{"compound": "Rh(CH2CHCH2)3 adsorbed on Rh(111) with a precoverage of 1.9 CH2CHCH2 nm⁻²", "system": "slab cell with a surface area of 1.57 nm²", "method": "optB88-vdW//rev-vdW-DF2", "remark": "the same calculation in rev-vdW-DF2 missed its lab check on clean surfaces; it may split as it lands", "change in adsorption energy from the clean surface (positive if weaker) [eV]": 0.23}
{"compound": "near-interface V_O–N defect in the o-Hf0.5Zr0.5O2(100)/a-Al2O3 stack", "system": "depth in a-Al2O3 = 0.7 Å, relative to interface 1", "method": "DFT-HSE06", "remark": "one site in one model; the defect moves or rebonds away from this site", "net spin moment (charge state +2) [μB]": 1, "length of the N atom's shortest bond, to O (charge state +2) [Å]": 1.345, "intrinsic atomic orbital (IAO) charge of the N atom (charge state +2) [e]": -0.36, "largest Hirshfeld spin of one atom, on N (charge state +2) [μB]": 0.53}
{"compound": "unmodified (-111) face of monoclinic-phase ZrO2", "system": "reaction Zr(dmae)* + Hdmae(g) → Zr(dmae)2* + H* (on O) (dmae = 2-dimethylaminoethoxide) at a top Zr atom (originally bonded to 6 O), 1.33 nm² slab cell", "method": "RPBE//r²SCAN+rVV10", "remark": "not checked against measurements; a state may be metastable; crowded by its periodic images", "reaction energy of the ligand's uptake [eV]": 0.36}
{"compound": "clean GaP(110) slab", "system": "etch step *PH + HF(g) → F (on 1 Ga) + *PH-H (HF splitting its H-F bond; once the site has reacted with 1 HF), 1.25 nm² slab cell", "method": "HSE06-D3(BJ)//r²SCAN+rVV10", "remark": "not checked against measurements; a higher saddle may lie on the way", "activation barrier (from the adsorbed state) [eV]": 1.38, "transition-state energy (relative to the separated reactants) [eV]": 0.43, "reverse barrier [eV]": 0.27}
{"compound": "single Ru atom adsorbed on Cu(110) at a biaxial strain of −1.5%", "method": "r²SCAN+rVV10", "remark": "not checked against measurements", "barrier for exchange with a surface atom [eV]": 0.342}
{"compound": "alpha-AlF3 (01-12) slab with one surplus AlF3 formula unit on the surface", "system": "ligand transfer F* + AlCl3 → Cl* + AlFCl2, which hands Cl to the added Al atom (originally bonded to 5 F), 1.92 nm² slab cell", "method": "r²SCAN+rVV10", "remark": "not checked against measurements", "energy of the most strongly bound state found (relative to the separated reactants) [eV]": -2.79, "reaction energy (from the most strongly bound state found to the separated products) [eV]": 2.88}
{"compound": "an O vacancy near the interface of amorphous SiO2 on amorphous InGaZnO4", "system": "5.6 Å into the amorphous SiO2 from interface 1, at a site bonded to 2 Si", "method": "DFT-HSE06", "remark": "one site in one model; one charge is only metastable; a lower state of another sort isn't counted; not converged with the cell's size; this method missed its lab check", "transition level above valence band of amorphous InGaZnO4 (+2/+1) [eV]": 3.46, "transition level below conduction band of amorphous InGaZnO4 (+2/+1) [eV]": -0.83, "transition level above valence band of amorphous SiO2 (+2/+1) [eV]": 4.21, "transition level below conduction band of amorphous SiO2 (+2/+1) [eV]": 3.26}
{"compound": "H/Si(100)-(2×1) with H-Si-Si-H dimers", "system": "etch step (*Si)2(*SiH)Si• + CF4(g) → (*Si)2(*SiH)SiF + CF3(g) (the dangling bond taking F from CF4), A_cell = 1.18 nm²", "method": "r²SCAN+rVV10", "remark": "its k-points omit Γ, so the gap may be too wide", "highest occupied level of the slab (before the step, relative to vacuum) [eV]": -5.10, "lowest unoccupied level of the slab (before the step, relative to vacuum) [eV]": -3.97, "highest occupied level of the slab (after the step, with any gaseous product gone, relative to vacuum) [eV]": -5.44}
{"compound": "SiI on the Si/Ti-terminated C54 TiSi2(131) surface (a < b < c setting)", "method": "optB88-vdW//rev-vdW-DF2", "remark": "the same calculation in rev-vdW-DF2 missed its lab check; some starts fell apart, so it may be short-lived", "formation energy (against SiH4(g), HI(g) and H2(g)) [eV]": -2.31}
{"compound": "a bilayer of BiTeCl (Cl-Bi-Te from the bottom) on BiTeCl (Te-Bi-Cl from the bottom) in AbC AcB stacking", "system": "sites lettered from the bottom, anions in capitals", "method": "rev-vdW-DF2", "remark": "not checked against measurements; sensitive to the choice of valence shells", "interlayer spacing between the facing atomic planes [Å]": 2.672}
{"compound": "H3O⁺-mediated Si–O bond hydrolysis in Si(OH)2F–OSi(OH)3 (SiO2 cluster model) in aqueous solution", "system": "associative attack at 1 molar etchant, with 4 more water molecules included explicitly", "method": "ωB97M-V/SMD//B3LYP-D4", "remark": "this method missed its lab check; a structure keeps a stray imaginary mode; probably too high, as the hydronium must stay beside the bond", "electronic energy of the first intermediate relative to the separated reactants (adduct) [kJ/mol]": -34.6}
{"compound": "3C-silicon carbide", "space_group": "#216", "system": "Ni_Si center, 3C polytype, charge 0, spin 1, about Cs symmetry, nucleus: Si with 4 C at 1.88 to 1.90 Å, 3.1 Å from the atom with the most spin, mean of 2 alike", "method": "DD-PBE0 on HSE06 geometries", "net spin on the atom (in its Voronoi cell) [electrons]": 0.009}